Calculated properties

Calculations on Pd2Cr2C (space group R-3m) with MACE-MPA-0 (machine-learned potential) (remark: without LO-TO splitting) yield a highest optical phonon frequency at Γ of 576 cm^-1.

With DFT (PBEsol), we obtain for the (001) facet of Bi2O2S (bismuth oxysulfide) (space group Pnnm) (5.7 Å film) a work function φ of 4.89 eV.

Calculations on a 2D form of TiHf3S3Se5 (space group Pm) (1 layer) with rVV10 yield a cleavage energy of 0.39 J m-2.

With hybrid DFT (HSE06), we obtain for the (110) Ga4NiTi5 surface (space group P4/mmm) (5.9 Å film) a theoretical bandgap of 0.00 eV.

Calculations on Si4CGe3 (space group C2) with DFT (r2SCAN) yield a unit cell dimension a of 11.69 Å, a unit-cell parameter b of 5.252 Å and a lattice parameter c of 10.41 Å.

With DFT (PBEsol), we obtain for Nb4Ga2AlScO16 (space group P1) an E_mix (ref. ScGaNb2O8 and AlGaNb2O8, both P-1) of 4.845 meV per atom.

With hybrid DFT (HSE06), we obtain for the Ca_Y defect in Pd3YMg2 (space group P4/mmm) (1 in 4) a ΔE_sub of 0.55 eV.

With DFT (r2SCAN), we obtain for As substituting for Si (site 5 of 8) in GeSi4C2 (space group Cm) (1 in 24) a ΔE_sub of 0.10 eV.

Calculations on Zr4ZnInC2 (space group P-6m2) with PET-OMat-S (machine-learned potential) (remark: without LO-TO splitting) yield a highest optical phonon frequency at Γ of 553 cm^-1.

With DFT (PBEsol), we obtain for AuMgBa2 (space group P4/mmm) (remark: doubtful) an average Fermi velocity of 3.717 10⁵ m/s.

Calculations on the (010) surface of K2Ag2GeSe4 (space group Fddd) (6.8 Å film) with DFT (PBEsol) yield a surface energy γ of 0.24 J m-2.

With DFT (r2SCAN), we obtain for the (11-20) NiPdF2 surface (space group R-3m) (4.3 Å film) a D(E) averaged from about 0.2 eV below to about 0.2 eV above E_F of 0.599 states/eV per atom, a spin polarisation near the Fermi level of -98.73 % and a max. atomic spin moment m_s of 1.637 Bohr magnetons.